Calculated properties

BLYP gives Y_Ba in Ba3N (P63/mcm) (1 out of 18) a density of states within about 0.4 eV of the Fermi level of 0.729 states/eV per atom.
DFT-PBEsol predicts that the (001) surface of V4GaS8 (F-43m) (film 4.8 angstroms in thickness) has an electron affinity of 5.2 eV.
RPBE+D3 gives the (11-20) surface of Al2NP (P3m1) (film 3.5 angstroms in thickness) (remark: doubtful: it includes the strain energy of another functional's geometry) a surface energy of 0.6 J/m².
DFT-PBE gives Ti4Ni3PtSi4 (P-43m) a shear modulus (Hill average) of 84.32 GPa, a Young's modulus (Hill average) of 214.9 GPa, a highest zone-centre vibration of the computed cell of 394.9 cm⁻¹, an energy of mixing from TiNiSi and TiPtSi in the F-43m structure of 15.16 meV/atom, a Poisson's ratio (Hill average) of 0.274 and a longitudinal speed of sound in a polycrystal of 6.625 km/s.
DFT (LDA) predicts that neutral V_W in WS2 (P63/mmc) (in the tungsten-rich limit, using a cell of 24 atoms) (remark: doubtful: it includes the strain energy of another functional's geometry) has a defect formation energy of 6.7 eV.
DFT-PBE gives N_C (next to 3 Si and 1 Sn) in ordered SnSi1.5Ge0.5C2 (P3m1) (1 out of 16) a density of states within about 0.4 eV of the Fermi level of 0.128 states/eV per atom.
PW91 gives the (10-10) surface of wurtzite MgTe (film 16.0 angstroms in thickness) an electron affinity of 3.5 eV.
MACE-MPA-0 (machine-learned potential) gives Cd3In2GeO8 (Cm) a volume of 14 Å³ per atom.
DFT-PBE predicts that the (11-20) surface of rhombohedral CsGeCl3 (film 7.7 angstroms in thickness) has an ionization potential of 6.0 eV.
DFT-PBEsol gives the (100) surface of Sc3Ga2N5 (C2/m) (18.0 Å film) an electron affinity of 3.5 eV.
PBEsol+D3(BJ) gives neutral V_Cd in ordered Cd0.5Zn0.5O (P3m1) (36-atom cell, μ_i = μ_i(pure element)) (remark: doubtful: it includes the strain energy of another functional's geometry) a defect formation energy of 5.3 eV.
PW91 gives the (11-20) surface of Cd2ZnTe3 (P3m1) (film 6.7 angstroms in thickness) an ionization potential of 5.2 eV.
LAK predicts that the (110) surface of InSb (film 6.9 angstroms in thickness) (remark: doubtful: it includes the strain energy of another functional's geometry) has a surface energy of 0.5 J/m².
DFT-PBE gives the (110) surface of CsCl-type CoAl (film 18.1 angstroms in thickness) a work function of 4.9 eV.
optB88-vdW gives the (110) surface of 3C-SiC (F-43m) (9.3 Å film, hydrogen-capped) an electron affinity of 3.1 eV.
vdW-DF-C09 gives N_O (site 2 of 3) in SrLaAlO4 (I4mm) (1 out of 20) (remark: doubtful: it includes the strain energy of another functional's geometry) a substitution energy of 5.3 eV.
DFT-r2SCAN predicts that the (010) surface of ordered Mg0.5Cd0.25Zn0.25O (Amm2) (film 16.0 angstroms in thickness) has a surface energy of 1.0 J/m².
DFT (LDA) predicts that the (110) surface of Ta2MoCo (Fm-3m) (film 8.9 angstroms in thickness) has a density of states within about 0.2 eV of the Fermi level of 0.935 states/eV per atom, a spin polarisation near the Fermi level of 8.13 % and a largest spin moment on one atom of 0.622 μB.
r2SCAN+D4 predicts that Sb_S in ordered GaTe0.5Se0.25S0.25 (P3m1) (1 out of 4) (remark: doubtful) has a net spin moment of the cell of 0.201 μB and a largest spin moment on one atom of 0.036 μB.
DFT-PBE gives the (11-20) surface of HfMoN2 (P-6m2) (5.9 Å film) (remark: doubtful: it includes the strain energy of another functional's geometry) a surface energy of 2.2 J/m².
DFT-PBEsol predicts that Ti3MoN2 (Imm2) has a volume of 12 Å³ per atom.
DFT-PBEsol gives NaLiCO3 (C2/m) (remark: doubtful: it includes the strain energy of another functional's geometry) an energy of formation of -1.8 eV per atom.
CHGNet 0.3.0+D3(BJ) (machine-learned potential) predicts that a sheet of AlSe (C2/m) (1 layer) has a cleavage energy of 0.6 J/m².
PBE+D3(BJ) predicts that N_S (site 1 of 4) in ordered Ta0.25Nb0.75SSe (P3m1) (25% N-doped) has a lattice constant a of 3.325 Å, a lattice constant c of 23.49 Å, a mean distance from the doped site to its 3 nearest neighbours of 2.084 Å and a change in volume per atom of -4.132 %.